HSE06 predicts that C on Si's site next to interstitial Li in α-quartz SiO2 [P3221] (in its lowest form at each charge) (remark: not checked against measurements) has a ΔV_rel (q = +1, EF = EV) of -32.0 Å^3, an Ω_rel for q = +1 with EF at the conduction-band minimum of -15.1 Å^3, a sensitivity of the defect formation energy to biaxial tensile strain in the (001) plane, charge state +1, electron chemical potential at the VBM of 107 meV/%, a strain sensitivity of the defect formation energy under [100] uniaxial tensile stress, signed minimum over orientations (q = +1, Fermi level at VBM) of 26 meV/% and a max. dE_f/dε over orientations (uniaxial stress ∥ [100], tensile ε > 0, q = +1, EF = E_VBM) of 66 meV/%.
DD-PBE0 + transition-state theory with r2SCAN prefactors predicts that hydrogen interstitial (H_i) in amorphous Ga-Zn oxide with Ga:Zn = 2:1 (168-atom supercell, sample 8) (remark: a learned potential made the glass; the activation energy is too high, to judge by measurements) has a log10 of the pre-exponential factor of the diffusion coefficient in cm²/s, q = +1, from 100 to 400 °C of -1.2.
ωB97X-D3(BJ) predicts that the gas-phase protolysis Hf(OH)I3 + H2O → Hf(OH)2I2 + HI has a S(products) − S(reactants) at 298 K and 1 bar of 12.3 J/(mol K) and a ΣZPE(products) − ΣZPE(reactants) of -10.5 kJ/mol.
r2SCAN gives an Rh atom dissolved interstitially in amorphous Y2Si2O7 (q = 0 e, averaged over the simulation cells) (remark: a learned potential made the glass) a Bader charge of Rh at the transition state of migration of 0.03 e, a N↑ − N↓ at the saddle point of migration of 1 μ_B, a dNN(Rh) at the migration transition state of 2.12 Å and a host strain energy at the saddle point of the hop of 1.18 eV.
r2SCAN-D4//ωB97X-D3(BJ) predicts that the gas-phase dissociation TiH(vinyl)3 → Ti(vinyl)3 + H (remark: not checked against measurements) has a 0 K bond dissociation energy of 2.53 eV.
r2SCAN ΔSCF on r2SCAN+rVV10 geometries gives a surface O atom (bonded to 2 Ru, and to Mo of the adsorbate; 0.5 Å above the adsorbate-free surface's top heavy atom) beside intact adsorbed Mo(C6H6)2 on Ru(0001), with a quarter layer of O in hcp hollows (2×2) (coverage 0.99 per nm²) (remark: its lab check passed, but had no case like this; partly dissociated, with a bond stretched by over 18%; at best metastable, as a reacted form is lower; a bond of the surface opens) an O 1s binding energy (referenced to the Fermi level, calibrated to one measured line) of 530.19 eV.
ωB97X-D3(BJ) predicts that the transition state of the gas-phase reaction Hf(MeCp)2(CH3)2 + cyclo[NHSiH2NHSiH2] → Hf(NHSiH2NHSiH2(cyclo[C(CH3)CHCHCHCH]))(MeCp)(CH3)2 (singlet path; second reactant: a molecular model of a silazane ring of two Si; surface modeled: silicon nitride) has a bond-forming Si···C distance of 2.06 Å and a Mayer bond order (MBO) of the Si–C bond being formed of 0.64.
r2SCAN ΔSCF predicts that an In atom (with a share of the trapped electrons; neighbours O at 2.07, 2.20, 2.30 and 2.44 Å; nearest metal In at 2.90 Å; 1.64 Å from the defect) at an O vacancy with one H 2.5 Å away (charge -1; as H on metal; the missing O was bonded to 3 In and 1 Zn; the metals nearest to the vacant site are In at 1.6 Å, In at 1.8 Å, Zn at 2.7 Å, In at 2.7 Å and In at 3.3 Å) in amorphous multicomponent oxide with In, Ga and Zn cations in a mole ratio of 5:1:3 (remark: not checked against measurements; a learned potential made the glass; metals trap two of the electrons, and in HSE06 such forms are almost never as stable as charge +1; without the cell's charged background, about 0.2 eV higher per unit of positive charge) has a ΔBE(In 3d) relative to the In mean in the defect-free film of -0.05 eV.